WC gives trigonal VMoN2 (space group No. 164) (under biaxial strain of -3% in the (0001) plane) a V/N of 8.7 Å3/atom. rVV10 predicts that Pt3Li (space group Pm-3m) has a V/N of 15.0 Å3/atom.